Calculations on InTi₂(PO₄)₃ (space group No. 167) with DFT-HSE06 yield a formation energy of -2.55 eV per atom. Calculations on ScSbSe3 (space group P21/c) with r²SCAN+rVV10 yield a calculated density of 4.92 g/cm3 and a cohesive energy E_c of 4.10 eV per atom. Calculations on SrNiO₂ (space group No. 14) (without spin polarization) with DFT-r2SCAN yield a computed band gap E_g of 1.20 eV. Calculations on PbMo₃S₆ (space group No. 187) with r²SCAN+rVV10 yield a calculated density of 5.81 g/cm3, a formation energy with respect to competing phases of 47 meV/atom, a cohesive energy E_c of 4.80 eV per atom and a density of states at the Fermi energy of 0.10 per eV per atom. With band alignment in G0W0 (on r²SCAN's bands), we obtain for the (110) surface of MgGaIO₆ (space group No. 102) a G0W0 ionization potential of 10.13 eV and an E_vac − E_CBM (G0W0, most stable face) of 6.48 eV. Calculations on Hf4Ru5Si (space group R-3m) (element: Si) with DFT-r2SCAN yield an E_surf for the lowest-energy termination of the most easily formed face of 2.36 J/m^2, a work function ϕ of the energetically favoured termination of the easiest-to-form crystal face of 4.25 eV and a top-view Si coverage of the most stable facet of 19 %. Calculations on the (151) surface of K2Pt8P (space group Amm2) with DFT-r2SCAN yield a surface energy σ of 1.14 J/m^2. With band alignment (HSE06, as a correction to r²SCAN+rVV10), we obtain for the (010) surface of Cd5(SH)S4Cl (space group Pmn21) (against: Si) a HSE06 conduction band offset relative to silicon of -1.37 eV, a HSE06 valence band offset E_v(Si) − E_v(material) of 2.66 eV and a lowest barrier to carrier injection from silicon with the HSE06 hybrid functional of -1.37 eV.